Relaxed structures from a DFT study of SiH3CH3 adsorbed on Co/Si-terminated CoSi(100) precovered with 0.6 iPr-dad per nm²

They can include metastable forms and reference structures, such as a clean host or a free molecule. Learned potentials proposed many of the starting structures, and made any amorphous part.

A slab (C9Co64H22N2Si65), relaxed in rev-vdW-DF2 with the first 64 atoms held:
162
Lattice="12.4992 0 0 0 12.4992 0 0 0 25" pbc="T T F"
Co 0 2.219 6
Co 6.25 2.219 6
Co 3.125 5.344 6
Co 9.374 5.344 6
Co 0 8.469 6
Co 6.25 8.469 6
Co 3.125 11.594 6
Co 9.374 11.594 6
Si 0.983 0 6.055
Si 7.232 0 6.055
Si 4.107 3.125 6.055
Si 10.357 3.125 6.055
Si 0.983 6.25 6.055
Si 7.232 6.25 6.055
Si 4.107 9.374 6.055
Si 10.357 9.374 6.055
Si 4.687 0.58 6.874
Si 10.937 0.58 6.874
Co 2.468 1.562 6.929
Co 8.718 1.562 6.929
Si 1.562 3.704 6.874
Si 7.812 3.704 6.874
Co 5.593 4.687 6.929
Co 11.842 4.687 6.929
Si 4.687 6.829 6.874
Si 10.937 6.829 6.874
Co 2.468 7.812 6.929
Co 8.718 7.812 6.929
Si 1.562 9.954 6.874
Si 7.812 9.954 6.874
Co 5.593 10.937 6.929
Co 11.842 10.937 6.929
Co 4.687 2.468 8.21
Co 10.937 2.468 8.21
Co 1.562 5.593 8.21
Co 7.812 5.593 8.21
Co 4.687 8.718 8.21
Co 10.937 8.718 8.21
Co 1.562 11.842 8.21
Co 7.812 11.842 8.21
Si 0.58 1.562 8.264
Si 6.829 1.562 8.264
Si 3.704 4.687 8.264
Si 9.954 4.687 8.264
Si 0.58 7.812 8.264
Si 6.829 7.812 8.264
Si 3.704 10.937 8.264
Si 9.954 10.937 8.264
Co 5.344 0 9.139
Co 11.594 0 9.139
Si 3.125 0.983 9.084
Si 9.374 0.983 9.084
Co 2.219 3.125 9.139
Co 8.469 3.125 9.139
Si 0 4.107 9.084
Si 6.25 4.107 9.084
Co 5.344 6.25 9.139
Co 11.594 6.25 9.139
Si 3.125 7.232 9.084
Si 9.374 7.232 9.084
Co 2.219 9.374 9.139
Co 8.469 9.374 9.139
Si 0 10.357 9.084
Si 6.25 10.357 9.084
Co 0.014 2.21 10.42
Co 6.272 2.219 10.419
Co 3.136 5.341 10.427
Co 9.393 5.333 10.415
Co 0.012 8.467 10.427
Co 6.267 8.478 10.425
Co 3.135 11.588 10.422
Co 9.39 11.603 10.428
Si 7.239 0.01 10.498
Si 4.118 3.118 10.478
Si 10.36 3.119 10.486
Si 7.232 6.25 10.471
Si 0.981 6.255 10.493
Si 4.113 9.373 10.49
Si 10.358 9.374 10.498
Si 0.983 12.496 10.494
Si 4.705 0.568 11.312
Si 10.943 0.567 11.309
Co 2.487 1.542 11.3
Si 1.56 3.694 11.295
Si 7.833 3.689 11.301
Co 5.599 4.665 11.344
Co 11.859 4.655 11.302
Si 4.704 6.815 11.318
Si 10.942 6.819 11.297
Co 2.482 7.793 11.319
Co 8.73 7.783 11.298
Si 1.567 9.944 11.31
Si 7.829 9.943 11.303
Co 11.861 10.907 11.315
Co 8.714 1.579 11.364
Co 5.598 10.941 11.356
Co 4.741 2.461 12.591
Co 10.983 2.482 12.597
Co 1.596 5.618 12.609
Co 7.811 5.579 12.551
Co 4.736 8.719 12.601
Co 10.98 8.728 12.617
Co 7.856 11.847 12.61
Co 1.614 11.876 12.619
Si 3.702 4.686 12.743
Si 0.608 1.556 12.847
Si 9.953 4.66 12.801
Si 6.848 7.767 12.826
Si 3.724 10.91 12.795
Si 6.86 1.504 12.877
Si 0.607 7.794 12.875
Si 9.983 10.91 12.865
Si 3.196 0.961 13.45
Co 2.221 3.083 13.407
Co 11.566 6.183 13.4
Co 2.215 9.334 13.434
Co 8.458 9.299 13.407
Co 11.588 12.448 13.412
Si 9.466 0.932 13.486
Si 6.319 3.975 13.485
Si 0.093 4.062 13.464
Co 5.321 6.195 13.54
Si 3.208 7.205 13.483
Si 9.449 7.16 13.45
Si 0.097 10.324 13.478
Si 6.359 10.28 13.476
Co 8.45 3.083 13.612
Co 5.349 12.371 13.582
H 5.803 0.498 14.875
N 5.78 4.769 15.042
H 3.912 3.855 15.222
H 10.472 2.676 15.438
N 8.714 3.78 15.361
H 2.888 10.117 15.478
C 6.83 5.353 15.774
H 4.44 9.296 15.838
Si 4.74 11.817 15.781
C 4.669 4.255 15.925
C 8.108 4.839 15.938
H 3.725 6.208 16.14
C 3.823 10.173 16.078
H 5.68 2.342 16.157
C 9.82 3.175 16.169
H 3.792 0.358 16.318
H 10.998 5.013 16.279
H 6.557 6.197 16.412
H 8.65 1.372 16.527
H 8.679 5.371 16.706
C 5.19 3.105 16.78
C 4.02 5.35 16.762
H 5.872 11.765 16.774
C 10.693 4.178 16.929
C 9.235 2.11 17.098
H 3.536 10.133 17.142
H 3.113 4.945 17.235
H 4.355 2.626 17.312
H 11.605 3.657 17.257
H 5.919 3.465 17.523
H 10.042 1.579 17.625
H 4.683 5.704 17.566
H 8.572 2.57 17.848
H 10.207 4.582 17.83

A slab (C9Co64H22N2Si65), relaxed in rev-vdW-DF2 with the first 64 atoms held:
162
Lattice="12.4992 0 0 0 12.4992 0 0 0 25" pbc="T T F"
Co 0 2.219 6
Co 6.25 2.219 6
Co 3.125 5.344 6
Co 9.374 5.344 6
Co 0 8.469 6
Co 6.25 8.469 6
Co 3.125 11.594 6
Co 9.374 11.594 6
Si 0.983 0 6.055
Si 7.232 0 6.055
Si 4.107 3.125 6.055
Si 10.357 3.125 6.055
Si 0.983 6.25 6.055
Si 7.232 6.25 6.055
Si 4.107 9.374 6.055
Si 10.357 9.374 6.055
Si 4.687 0.58 6.874
Si 10.937 0.58 6.874
Co 2.468 1.562 6.929
Co 8.718 1.562 6.929
Si 1.562 3.704 6.874
Si 7.812 3.704 6.874
Co 5.593 4.687 6.929
Co 11.842 4.687 6.929
Si 4.687 6.829 6.874
Si 10.937 6.829 6.874
Co 2.468 7.812 6.929
Co 8.718 7.812 6.929
Si 1.562 9.954 6.874
Si 7.812 9.954 6.874
Co 5.593 10.937 6.929
Co 11.842 10.937 6.929
Co 4.687 2.468 8.21
Co 10.937 2.468 8.21
Co 1.562 5.593 8.21
Co 7.812 5.593 8.21
Co 4.687 8.718 8.21
Co 10.937 8.718 8.21
Co 1.562 11.842 8.21
Co 7.812 11.842 8.21
Si 0.58 1.562 8.264
Si 6.829 1.562 8.264
Si 3.704 4.687 8.264
Si 9.954 4.687 8.264
Si 0.58 7.812 8.264
Si 6.829 7.812 8.264
Si 3.704 10.937 8.264
Si 9.954 10.937 8.264
Co 5.344 0 9.139
Co 11.594 0 9.139
Si 3.125 0.983 9.084
Si 9.374 0.983 9.084
Co 2.219 3.125 9.139
Co 8.469 3.125 9.139
Si 0 4.107 9.084
Si 6.25 4.107 9.084
Co 5.344 6.25 9.139
Co 11.594 6.25 9.139
Si 3.125 7.232 9.084
Si 9.374 7.232 9.084
Co 2.219 9.374 9.139
Co 8.469 9.374 9.139
Si 0 10.357 9.084
Si 6.25 10.357 9.084
Co 0.008 2.225 10.422
Co 6.257 2.199 10.426
Co 9.384 5.334 10.425
Co 3.151 5.361 10.434
Co 0.01 8.456 10.418
Co 6.25 8.463 10.444
Co 3.127 11.604 10.418
Co 9.388 11.592 10.416
Si 0.978 0.023 10.482
Si 4.107 3.124 10.492
Si 10.354 3.124 10.495
Si 7.231 6.238 10.498
Si 0.998 6.253 10.488
Si 4.11 9.356 10.517
Si 10.359 9.374 10.487
Si 7.231 12.49 10.49
Si 4.705 0.559 11.311
Si 10.938 0.578 11.299
Co 8.734 1.532 11.314
Si 1.576 3.706 11.31
Si 7.811 3.681 11.302
Co 5.613 4.646 11.299
Co 11.856 4.668 11.302
Si 4.717 6.828 11.313
Si 10.937 6.814 11.294
Co 8.739 7.772 11.3
Si 7.844 9.94 11.279
Si 1.549 9.96 11.292
Co 11.852 10.921 11.295
Co 2.459 1.584 11.352
Co 2.504 7.808 11.383
Co 5.619 10.884 11.368
Co 4.721 2.463 12.608
Co 10.984 2.498 12.62
Co 1.609 5.593 12.603
Co 7.862 5.592 12.614
Co 10.986 8.739 12.599
Co 1.569 11.894 12.59
Co 7.859 11.859 12.603
Si 0.581 7.798 12.742
Si 3.648 10.966 12.671
Si 6.824 1.5 12.826
Co 4.717 8.741 12.767
Si 0.602 1.564 12.864
Si 3.753 4.638 12.884
Si 9.98 4.664 12.861
Si 6.894 7.786 12.853
Si 9.997 10.938 12.851
Co 8.441 3.05 13.408
Co 5.361 6.179 13.391
Co 11.592 6.204 13.41
Co 8.522 9.312 13.375
Co 11.58 12.471 13.407
Si 3.181 0.93 13.486
Si 9.47 0.939 13.47
Si 6.333 4.046 13.466
Si 0.06 4.091 13.452
Si 3.23 7.068 13.518
Si 9.482 7.179 13.468
Co 2.18 9.366 13.473
Si 6.48 10.291 13.505
Si 0.066 10.356 13.462
Co 5.248 12.405 13.49
Co 2.227 3.057 13.58
C 4.668 9.286 14.776
H 2.369 3.807 14.876
N 5.417 10.537 14.931
N 2.579 8.068 14.973
C 3.239 9.28 15.173
H 5.207 8.462 15.286
H 0.898 6.924 15.391
H 2.528 0.672 15.716
Si 2.246 2.184 15.723
H 5.608 0.539 15.824
H 7.292 12.428 15.841
C 1.628 7.513 15.979
H 2.894 9.911 16.002
H 12.293 1.863 16.071
H 0.413 9.319 16.104
H 2.906 5.772 16.295
H 7.743 9.972 16.346
C 5.792 10.926 16.32
C 6.313 12.357 16.338
C 0.603 2.351 16.636
H 3.367 2.653 16.609
H 0.336 3.413 16.754
C 0.87 8.57 16.769
C 2.405 6.556 16.884
C 6.809 9.96 16.933
H 4.855 10.888 16.909
H 6.439 8.925 16.964
H 0.061 8.081 17.33
H 6.424 0.212 17.374
H 3.171 7.099 17.46
H 1.516 9.087 17.496
H 0.662 1.889 17.633
H 1.72 6.068 17.593
H 7.046 10.264 17.964

A slab (C9Co64H22N2Si65), relaxed in rev-vdW-DF2 with the first 64 atoms held:
162
Lattice="12.4992 0 0 0 12.4992 0 0 0 25" pbc="T T F"
Co 0 2.219 6
Co 6.25 2.219 6
Co 3.125 5.344 6
Co 9.374 5.344 6
Co 0 8.469 6
Co 6.25 8.469 6
Co 3.125 11.594 6
Co 9.374 11.594 6
Si 0.983 0 6.055
Si 7.232 0 6.055
Si 4.107 3.125 6.055
Si 10.357 3.125 6.055
Si 0.983 6.25 6.055
Si 7.232 6.25 6.055
Si 4.107 9.374 6.055
Si 10.357 9.374 6.055
Si 4.687 0.58 6.874
Si 10.937 0.58 6.874
Co 2.468 1.562 6.929
Co 8.718 1.562 6.929
Si 1.562 3.704 6.874
Si 7.812 3.704 6.874
Co 5.593 4.687 6.929
Co 11.842 4.687 6.929
Si 4.687 6.829 6.874
Si 10.937 6.829 6.874
Co 2.468 7.812 6.929
Co 8.718 7.812 6.929
Si 1.562 9.954 6.874
Si 7.812 9.954 6.874
Co 5.593 10.937 6.929
Co 11.842 10.937 6.929
Co 4.687 2.468 8.21
Co 10.937 2.468 8.21
Co 1.562 5.593 8.21
Co 7.812 5.593 8.21
Co 4.687 8.718 8.21
Co 10.937 8.718 8.21
Co 1.562 11.842 8.21
Co 7.812 11.842 8.21
Si 0.58 1.562 8.264
Si 6.829 1.562 8.264
Si 3.704 4.687 8.264
Si 9.954 4.687 8.264
Si 0.58 7.812 8.264
Si 6.829 7.812 8.264
Si 3.704 10.937 8.264
Si 9.954 10.937 8.264
Co 5.344 0 9.139
Co 11.594 0 9.139
Si 3.125 0.983 9.084
Si 9.374 0.983 9.084
Co 2.219 3.125 9.139
Co 8.469 3.125 9.139
Si 0 4.107 9.084
Si 6.25 4.107 9.084
Co 5.344 6.25 9.139
Co 11.594 6.25 9.139
Si 3.125 7.232 9.084
Si 9.374 7.232 9.084
Co 2.219 9.374 9.139
Co 8.469 9.374 9.139
Si 0 10.357 9.084
Si 6.25 10.357 9.084
Co 0.011 2.214 10.427
Co 6.259 2.228 10.433
Co 3.143 5.342 10.421
Co 9.391 5.334 10.42
Co 0.009 8.478 10.428
Co 6.27 8.462 10.417
Co 3.14 11.587 10.424
Co 9.385 11.592 10.42
Si 0.984 0 10.49
Si 4.11 3.13 10.5
Si 10.358 3.121 10.498
Si 0.989 6.238 10.482
Si 7.238 6.248 10.485
Si 4.111 9.38 10.472
Si 10.357 9.382 10.495
Si 7.23 12.497 10.497
Si 4.689 0.572 11.307
Si 10.949 0.569 11.308
Co 2.483 1.536 11.309
Co 8.723 1.53 11.309
Si 1.569 3.69 11.303
Si 7.816 3.702 11.295
Co 11.864 4.66 11.316
Si 4.711 6.82 11.297
Si 10.932 6.817 11.297
Co 2.479 7.785 11.335
Co 8.736 7.784 11.3
Si 1.587 9.939 11.315
Si 7.819 9.949 11.297
Co 5.613 10.918 11.305
Co 5.588 4.709 11.358
Co 11.84 10.939 11.355
Co 4.716 2.485 12.626
Co 10.961 2.454 12.614
Co 1.623 5.605 12.604
Co 7.866 5.617 12.597
Co 4.689 8.711 12.553
Co 10.97 8.74 12.617
Co 1.604 11.843 12.598
Co 7.866 11.863 12.626
Si 0.578 7.802 12.724
Si 0.6 1.541 12.839
Si 6.831 7.792 12.798
Si 3.72 10.897 12.834
Si 6.838 1.546 12.86
Si 3.744 4.654 12.859
Si 9.996 4.668 12.868
Si 9.975 10.914 12.859
Co 2.194 3.071 13.416
Co 8.454 3.091 13.381
Co 11.595 6.207 13.403
Co 8.435 9.313 13.405
Co 5.318 12.433 13.414
Si 3.203 0.935 13.468
Si 9.417 0.947 13.49
Si 0.081 4.064 13.472
Si 6.342 4.062 13.469
Si 3.206 7.114 13.481
Si 9.467 7.189 13.463
Co 2.202 9.309 13.525
Si 0.102 10.282 13.485
Si 6.321 10.295 13.452
Co 5.34 6.216 13.615
Co 11.64 12.396 13.557
H 12.367 12.44 14.905
N 2.647 7.857 15.05
H 9.189 0.781 15.213
H 0.745 7.004 15.152
H 7.37 5.809 15.422
N 5.594 6.885 15.37
Si 10.714 0.227 15.551
C 3.683 8.416 15.822
C 1.514 7.32 15.885
H 2.362 5.318 15.964
C 4.965 7.92 15.974
H 9.779 10.479 16.061
C 6.723 6.3 16.162
H 7.865 8.162 16.24
H 0.683 9.3 16.223
H 11.088 1.422 16.375
H 5.597 4.478 16.547
H 3.399 9.248 16.473
C 10.281 11.263 16.649
C 1.973 6.084 16.652
C 0.897 8.38 16.79
H 5.529 8.444 16.753
C 7.594 7.321 16.9
C 6.174 5.23 17.107
H 11.208 10.833 17.062
H 1.123 5.651 17.2
H 8.526 6.821 17.206
H 12.447 7.999 17.192
H 2.763 6.34 17.375
H 9.629 11.562 17.482
H 7 4.719 17.626
H 1.548 8.629 17.642
H 7.123 7.719 17.812
H 5.513 5.682 17.864

A slab (C9Co64H22N2Si65), relaxed in rev-vdW-DF2 with the first 64 atoms held:
162
Lattice="12.4992 0 0 0 12.4992 0 0 0 25" pbc="T T F"
Co 0 2.219 6
Co 6.25 2.219 6
Co 3.125 5.344 6
Co 9.374 5.344 6
Co 0 8.469 6
Co 6.25 8.469 6
Co 3.125 11.594 6
Co 9.374 11.594 6
Si 0.983 0 6.055
Si 7.232 0 6.055
Si 4.107 3.125 6.055
Si 10.357 3.125 6.055
Si 0.983 6.25 6.055
Si 7.232 6.25 6.055
Si 4.107 9.374 6.055
Si 10.357 9.374 6.055
Si 4.687 0.58 6.874
Si 10.937 0.58 6.874
Co 2.468 1.562 6.929
Co 8.718 1.562 6.929
Si 1.562 3.704 6.874
Si 7.812 3.704 6.874
Co 5.593 4.687 6.929
Co 11.842 4.687 6.929
Si 4.687 6.829 6.874
Si 10.937 6.829 6.874
Co 2.468 7.812 6.929
Co 8.718 7.812 6.929
Si 1.562 9.954 6.874
Si 7.812 9.954 6.874
Co 5.593 10.937 6.929
Co 11.842 10.937 6.929
Co 4.687 2.468 8.21
Co 10.937 2.468 8.21
Co 1.562 5.593 8.21
Co 7.812 5.593 8.21
Co 4.687 8.718 8.21
Co 10.937 8.718 8.21
Co 1.562 11.842 8.21
Co 7.812 11.842 8.21
Si 0.58 1.562 8.264
Si 6.829 1.562 8.264
Si 3.704 4.687 8.264
Si 9.954 4.687 8.264
Si 0.58 7.812 8.264
Si 6.829 7.812 8.264
Si 3.704 10.937 8.264
Si 9.954 10.937 8.264
Co 5.344 0 9.139
Co 11.594 0 9.139
Si 3.125 0.983 9.084
Si 9.374 0.983 9.084
Co 2.219 3.125 9.139
Co 8.469 3.125 9.139
Si 0 4.107 9.084
Si 6.25 4.107 9.084
Co 5.344 6.25 9.139
Co 11.594 6.25 9.139
Si 3.125 7.232 9.084
Si 9.374 7.232 9.084
Co 2.219 9.374 9.139
Co 8.469 9.374 9.139
Si 0 10.357 9.084
Si 6.25 10.357 9.084
Co 0.023 2.235 10.438
Co 6.261 2.209 10.426
Co 3.127 5.34 10.445
Co 9.38 5.346 10.421
Co 0.005 8.463 10.409
Co 6.256 8.466 10.41
Co 3.131 11.575 10.43
Co 9.389 11.6 10.422
Si 7.233 0.004 10.489
Si 4.108 3.114 10.501
Si 10.369 3.125 10.494
Si 0.99 6.235 10.518
Si 7.234 6.252 10.49
Si 4.101 9.367 10.491
Si 10.35 9.4 10.475
Si 0.981 12.493 10.494
Si 4.688 0.557 11.302
Si 10.947 0.573 11.309
Co 2.487 1.522 11.304
Co 8.74 1.54 11.315
Si 1.594 3.706 11.312
Si 7.813 3.688 11.299
Co 5.618 4.649 11.301
Si 4.716 6.818 11.276
Si 10.934 6.834 11.275
Co 8.707 7.828 11.336
Si 1.564 9.934 11.32
Si 7.817 9.957 11.299
Co 5.6 10.908 11.307
Co 11.853 10.921 11.306
Co 11.881 4.683 11.379
Co 2.496 7.772 11.373
Co 4.745 2.464 12.616
Co 10.99 2.489 12.62
Co 7.86 5.623 12.612
Co 4.733 8.745 12.611
Co 10.941 8.753 12.566
Co 1.589 11.838 12.619
Co 7.844 11.841 12.593
Si 9.954 4.662 12.731
Si 0.521 7.858 12.674
Co 1.595 5.622 12.766
Si 6.851 7.82 12.818
Si 3.69 10.877 12.834
Si 0.627 1.526 12.875
Si 6.869 1.521 12.864
Si 3.774 4.667 12.853
Si 9.978 10.921 12.886
Co 2.245 3.06 13.389
Co 8.464 3.072 13.408
Co 5.395 6.193 13.371
Si 9.459 7.189 13.446
Co 5.322 12.421 13.415
Co 11.573 12.46 13.427
Si 3.214 0.919 13.465
Si 9.464 0.943 13.474
Si 0.11 3.956 13.523
Si 6.357 4.057 13.468
Co 11.558 6.245 13.458
Si 3.354 7.169 13.5
Co 2.099 9.281 13.519
Si 0.03 10.337 13.498
Si 6.322 10.317 13.458
Co 8.473 9.327 13.56
H 8.59 8.311 14.71
C 1.544 6.182 14.773
N 2.295 7.436 14.927
N 11.954 4.964 14.97
C 0.113 6.179 15.164
H 2.081 5.364 15.293
H 10.234 3.869 15.372
Si 8.7 10.094 15.724
H 4.095 9.383 15.819
H 8.815 11.592 15.804
H 2.391 9.914 15.939
C 10.981 4.429 15.968
H 12.264 6.814 15.987
H 9.833 6.279 16.111
H 12.177 2.631 16.267
H 4.703 6.952 16.253
C 2.701 7.792 16.319
H 9.982 9.576 16.331
C 3.155 9.245 16.374
H 6.348 10.07 16.595
C 10.255 5.502 16.767
H 3.475 5.802 16.844
C 11.722 3.437 16.863
C 3.786 6.856 16.859
H 1.789 7.685 16.936
H 7.144 8.508 16.901
C 7.297 9.599 16.898
H 9.423 5.034 17.313
H 0.019 3.944 17.431
H 3.325 9.554 17.416
H 10.912 5.983 17.508
H 11.021 2.981 17.578
H 4.032 7.122 17.898
H 7.523 9.923 17.926

A slab (C9Co64H22N2Si65), relaxed in rev-vdW-DF2 with the first 64 atoms held:
162
Lattice="12.4992 0 0 0 12.4992 0 0 0 25" pbc="T T F"
Co 0 2.219 6
Co 6.25 2.219 6
Co 3.125 5.344 6
Co 9.374 5.344 6
Co 0 8.469 6
Co 6.25 8.469 6
Co 3.125 11.594 6
Co 9.374 11.594 6
Si 0.983 0 6.055
Si 7.232 0 6.055
Si 4.107 3.125 6.055
Si 10.357 3.125 6.055
Si 0.983 6.25 6.055
Si 7.232 6.25 6.055
Si 4.107 9.374 6.055
Si 10.357 9.374 6.055
Si 4.687 0.58 6.874
Si 10.937 0.58 6.874
Co 2.468 1.562 6.929
Co 8.718 1.562 6.929
Si 1.562 3.704 6.874
Si 7.812 3.704 6.874
Co 5.593 4.687 6.929
Co 11.842 4.687 6.929
Si 4.687 6.829 6.874
Si 10.937 6.829 6.874
Co 2.468 7.812 6.929
Co 8.718 7.812 6.929
Si 1.562 9.954 6.874
Si 7.812 9.954 6.874
Co 5.593 10.937 6.929
Co 11.842 10.937 6.929
Co 4.687 2.468 8.21
Co 10.937 2.468 8.21
Co 1.562 5.593 8.21
Co 7.812 5.593 8.21
Co 4.687 8.718 8.21
Co 10.937 8.718 8.21
Co 1.562 11.842 8.21
Co 7.812 11.842 8.21
Si 0.58 1.562 8.264
Si 6.829 1.562 8.264
Si 3.704 4.687 8.264
Si 9.954 4.687 8.264
Si 0.58 7.812 8.264
Si 6.829 7.812 8.264
Si 3.704 10.937 8.264
Si 9.954 10.937 8.264
Co 5.344 0 9.139
Co 11.594 0 9.139
Si 3.125 0.983 9.084
Si 9.374 0.983 9.084
Co 2.219 3.125 9.139
Co 8.469 3.125 9.139
Si 0 4.107 9.084
Si 6.25 4.107 9.084
Co 5.344 6.25 9.139
Co 11.594 6.25 9.139
Si 3.125 7.232 9.084
Si 9.374 7.232 9.084
Co 2.219 9.374 9.139
Co 8.469 9.374 9.139
Si 0 10.357 9.084
Si 6.25 10.357 9.084
Co 0.014 2.219 10.416
Co 6.255 2.226 10.415
Co 9.384 5.322 10.425
Co 3.133 5.35 10.419
Co 0.009 8.459 10.425
Co 6.275 8.486 10.435
Co 3.135 11.581 10.418
Co 9.376 11.589 10.443
Si 0.984 0.001 10.488
Si 4.104 3.146 10.477
Si 10.356 3.116 10.491
Si 0.979 6.25 10.494
Si 7.234 6.249 10.49
Si 4.122 9.379 10.488
Si 10.356 9.363 10.498
Si 7.235 12.482 10.518
Si 4.674 0.584 11.289
Si 10.97 0.567 11.278
Co 2.474 1.55 11.295
Si 1.562 3.704 11.3
Si 7.827 3.68 11.317
Co 5.589 4.706 11.347
Co 11.859 4.657 11.314
Si 4.703 6.831 11.316
Si 10.934 6.805 11.302
Co 2.483 7.791 11.306
Co 8.736 7.771 11.298
Si 1.563 9.937 11.294
Si 7.841 9.954 11.312
Co 11.864 10.897 11.3
Co 8.744 1.514 11.37
Co 5.628 10.935 11.383
Co 4.696 2.513 12.58
Co 10.986 2.485 12.605
Co 1.611 5.627 12.619
Co 7.848 5.581 12.603
Co 4.728 8.724 12.602
Co 10.986 8.715 12.612
Co 1.611 11.864 12.598
Si 6.773 1.594 12.669
Si 3.704 10.923 12.747
Si 9.949 4.621 12.827
Si 3.727 4.687 12.82
Co 7.843 11.868 12.766
Si 0.626 1.567 12.863
Si 0.605 7.788 12.859
Si 6.868 7.759 12.888
Si 10.019 10.908 12.855
Co 2.21 3.102 13.415
Co 11.564 6.175 13.41
Co 2.217 9.325 13.411
Co 8.482 9.302 13.388
Co 11.648 12.437 13.373
Si 9.608 0.914 13.502
Si 3.188 0.981 13.456
Co 8.362 3.026 13.514
Si 0.096 4.07 13.47
Si 6.306 4.065 13.495
Si 3.196 7.211 13.462
Si 9.455 7.169 13.464
Si 6.355 10.192 13.518
Si 0.106 10.302 13.467
Co 5.301 12.496 13.476
Co 5.357 6.163 13.584
H 5.872 6.859 14.816
C 7.797 12.42 14.773
N 8.545 1.175 14.928
N 5.709 11.196 14.97
C 6.368 12.41 15.17
H 8.338 11.6 15.286
H 4.092 9.979 15.426
H 2.907 4.116 15.644
H 10.432 3.054 15.841
H 8.751 3.673 15.845
Si 4.923 5.636 15.821
H 4.398 3.163 15.884
H 6.024 0.533 16.005
C 4.785 10.629 15.994
H 3.46 12.36 16.049
C 3.876 4.085 16.179
H 10.877 0.593 16.33
C 8.929 1.554 16.318
C 9.456 2.982 16.345
H 6.166 8.984 16.375
H 4.173 6.754 16.5
H 6.165 5.436 16.652
C 3.966 11.672 16.743
C 9.946 0.581 16.922
H 7.995 1.515 16.91
C 5.614 9.754 16.935
H 9.573 12.046 16.95
H 3.667 4.051 17.261
H 3.193 11.158 17.331
H 9.578 3.325 17.384
H 4.581 12.259 17.442
H 6.341 10.366 17.494
H 4.958 9.246 17.655
H 10.188 0.88 17.952

A slab (C9Co64H22N2Si65), relaxed in rev-vdW-DF2 with the first 64 atoms held:
162
Lattice="12.4992 0 0 0 12.4992 0 0 0 30" pbc="T T F"
Co 0 2.219 6
Co 6.25 2.219 6
Co 3.125 5.344 6
Co 9.374 5.344 6
Co 0 8.469 6
Co 6.25 8.469 6
Co 3.125 11.594 6
Co 9.374 11.594 6
Si 0.983 0 6.055
Si 7.232 0 6.055
Si 4.107 3.125 6.055
Si 10.357 3.125 6.055
Si 0.983 6.25 6.055
Si 7.232 6.25 6.055
Si 4.107 9.374 6.055
Si 10.357 9.374 6.055
Si 4.687 0.58 6.874
Si 10.937 0.58 6.874
Co 2.468 1.562 6.929
Co 8.718 1.562 6.929
Si 1.562 3.704 6.874
Si 7.812 3.704 6.874
Co 5.593 4.687 6.929
Co 11.842 4.687 6.929
Si 4.687 6.829 6.874
Si 10.937 6.829 6.874
Co 2.468 7.812 6.929
Co 8.718 7.812 6.929
Si 1.562 9.954 6.874
Si 7.812 9.954 6.874
Co 5.593 10.937 6.929
Co 11.842 10.937 6.929
Co 4.687 2.468 8.21
Co 10.937 2.468 8.21
Co 1.562 5.593 8.21
Co 7.812 5.593 8.21
Co 4.687 8.718 8.21
Co 10.937 8.718 8.21
Co 1.562 11.842 8.21
Co 7.812 11.842 8.21
Si 0.58 1.562 8.264
Si 6.829 1.562 8.264
Si 3.704 4.687 8.264
Si 9.954 4.687 8.264
Si 0.58 7.812 8.264
Si 6.829 7.812 8.264
Si 3.704 10.937 8.264
Si 9.954 10.937 8.264
Co 5.344 0 9.139
Co 11.594 0 9.139
Si 3.125 0.983 9.084
Si 9.374 0.983 9.084
Co 2.219 3.125 9.139
Co 8.469 3.125 9.139
Si 0 4.107 9.084
Si 6.25 4.107 9.084
Co 5.344 6.25 9.139
Co 11.594 6.25 9.139
Si 3.125 7.232 9.084
Si 9.374 7.232 9.084
Co 2.219 9.374 9.139
Co 8.469 9.374 9.139
Si 0 10.357 9.084
Si 6.25 10.357 9.084
Co 0.015 2.211 10.421
Co 6.272 2.219 10.424
Co 3.135 5.342 10.425
Co 9.393 5.335 10.417
Co 0.009 8.466 10.426
Co 6.261 8.465 10.427
Co 3.137 11.589 10.429
Co 9.386 11.606 10.431
Si 7.237 0.005 10.502
Si 4.117 3.118 10.482
Si 10.363 3.121 10.485
Si 0.982 6.255 10.49
Si 7.232 6.253 10.472
Si 4.108 9.37 10.494
Si 10.355 9.375 10.496
Si 0.984 12.498 10.496
Si 4.699 0.567 11.303
Si 10.946 0.57 11.307
Co 2.494 1.54 11.31
Si 1.561 3.694 11.295
Si 7.837 3.695 11.297
Co 5.603 4.669 11.339
Co 11.86 4.657 11.302
Si 4.702 6.819 11.321
Si 10.94 6.821 11.296
Co 2.484 7.789 11.317
Co 8.727 7.789 11.302
Si 1.566 9.943 11.306
Si 7.817 9.947 11.305
Co 5.61 10.909 11.315
Co 11.855 10.906 11.313
Co 8.718 1.582 11.367
Co 4.754 2.488 12.603
Co 10.988 2.486 12.599
Co 1.595 5.621 12.608
Co 7.814 5.585 12.555
Co 4.728 8.725 12.615
Co 10.975 8.729 12.615
Co 1.608 11.864 12.613
Co 7.855 11.858 12.628
Si 3.701 4.692 12.735
Si 0.616 1.55 12.848
Si 9.955 4.664 12.795
Si 6.844 7.77 12.833
Si 3.734 10.918 12.838
Si 6.876 1.532 12.86
Si 0.6 7.791 12.857
Si 9.983 10.91 12.863
Co 2.221 3.085 13.401
Co 11.564 6.185 13.401
Co 2.208 9.329 13.418
Co 8.449 9.309 13.408
Co 5.334 12.447 13.416
Co 11.592 12.449 13.407
Si 9.474 0.934 13.49
Si 3.223 0.954 13.468
Si 6.332 3.997 13.485
Si 0.096 4.064 13.462
Co 5.317 6.194 13.541
Si 3.205 7.207 13.496
Si 9.444 7.165 13.453
Si 0.093 10.32 13.477
Si 6.339 10.308 13.472
Co 8.469 3.093 13.619
N 5.774 4.743 15.052
H 3.888 3.854 15.171
N 8.717 3.77 15.375
H 10.469 2.654 15.454
C 6.81 5.308 15.819
C 4.653 4.191 15.898
H 5.557 2.211 15.994
C 8.091 4.809 15.973
C 9.838 3.186 16.18
H 11.013 5.03 16.19
H 3.762 6.15 16.229
H 6.524 6.137 16.471
H 8.669 1.408 16.642
C 5.143 2.972 16.674
C 4.022 5.245 16.799
H 8.653 5.33 16.755
C 10.735 4.215 16.877
C 9.268 2.167 17.167
H 4.301 2.519 17.22
H 11.66 3.709 17.19
H 3.095 4.838 17.229
H 5.919 3.253 17.402
H 4.681 5.526 17.634
H 10.084 1.658 17.703
H 10.28 4.648 17.78
H 8.624 2.668 17.908
H 5.897 0.872 19.281
H 7.653 0.613 19.35
C 6.746 0.716 19.962
H 7.106 3.429 20.437
H 6.585 12.266 20.493
Si 6.909 2.142 21.172
H 5.682 2.269 22.013
H 8.08 1.941 22.076
